Simulation summary

When CaGe4O9 (C2) ((010)-plane biaxial strain: +1%, cell clamped out of plane) is calculated with r2SCAN meta-GGA, the energy relative to the unstrained cell is 2.371 meV/atom and the mean in-plane stress, positive in tension is 3.069 GPa.

When SeTe2 (R3m) (+1.2% (0001) biaxial strain) is calculated with r2SCAN+D3(BJ), the energy relative to the unstrained cell is 2.054 meV/atom and the mean in-plane stress, positive in tension is 0.891 GPa.

We ran r2SCAN+D3(BJ) on γ-GaSe (R3m) (+1.6% [11-20] uniaxial strain, lateral dimensions fixed) and found that its energy relative to the unstrained cell is 1.984 meV/atom and its uniaxial stress, positive in tension is 1.589 GPa.

We ran DFT (PBEsol) on Pd2Ti (I4/mmm) (uniaxial strain ∥ [100]: +3%) (remark: doubtful) and found that its energy relative to the unstrained cell is -6.877 meV/atom.

When AlB2BaGaO7 (R3) (+2.4% [11-20] uniaxial strain, lateral dimensions fixed) is calculated with PET-OMat-S (machine-learned potential), the energy relative to the unstrained cell is 4.532 meV/atom and the uniaxial stress, positive in tension is 3.803 GPa.

When Bi2Se6Sr3 (R-3m) (-1.5% [1-100] uniaxial strain, lateral dimensions fixed) is calculated with r2SCAN+D3(BJ)-ATM, the energy relative to the unstrained cell is 1.774 meV/atom and the uniaxial stress, positive in tension is -1.286 GPa.

When InTe (R3m) (-1.5% (0001) biaxial strain) is calculated with PET-MAD-S 1.6+D3(BJ) (machine-learned potential), the energy relative to the unstrained cell is 3.493 meV/atom and the mean in-plane stress, positive in tension is -1.089 GPa.

When PtS4Se2Sn2 (C2/m) (+0.5% (100) biaxial strain) is calculated with rVV10, the energy relative to the unstrained cell is 0.218 meV/atom and the mean in-plane stress, positive in tension is 0.296 GPa.

When RbScTe2 (R-3m) (+1% uniaxial strain along [1-100], other dimensions held) is calculated with r2SCAN meta-GGA, the energy relative to the unstrained cell is 0.637 meV/atom and the uniaxial stress, positive in tension is 0.590 GPa.

We ran r2SCAN meta-GGA on Pb2CdS3 (Immm) (+3% biaxial strain in the (001) plane) and found that its energy relative to the unstrained cell is 14.55 meV/atom and its mean in-plane stress, positive in tension is 3.070 GPa.

We ran DFT-LDA on Cd2S2Se3Zn3 (Imm2) (+1% (001) biaxial strain) and found that its energy relative to the unstrained cell is 0.982 meV/atom and its mean in-plane stress, positive in tension is 0.689 GPa.

When CsSbCl6 (R-3) (-2.4% biaxial strain in the (0001) plane) is calculated with mBEEF, the energy relative to the unstrained cell is 3.916 meV/atom and the mean in-plane stress, positive in tension is -0.704 GPa.

When O2RbSc (P63/mmc) (uniaxial strain ∥ [1-100]: -2%) is calculated with r2SCAN meta-GGA, the energy relative to the unstrained cell is 3.788 meV/atom and the uniaxial stress, positive in tension is -4.174 GPa.

We ran vdW-DF3-opt1 on rocksaline MgMoN2 (+1.5% (10-10) biaxial strain) and found that its energy relative to the unstrained cell is 7.274 meV/atom and its mean in-plane stress, positive in tension is 8.115 GPa.

We ran r2SCAN meta-GGA on cubic Ca2Sn (Fm-3m) (+1% uniaxial strain along [001]) and found that its energy relative to the unstrained cell is 0.677 meV/atom and its uniaxial stress, positive in tension is 0.641 GPa.

We ran GFN1-xTB (tight binding) on Al3As3GaSb (Cm) ((100)-plane biaxial strain: -1.5%, cell clamped out of plane) and found that its energy relative to the unstrained cell is 4.976 meV/atom and its mean in-plane stress, positive in tension is -2.392 GPa.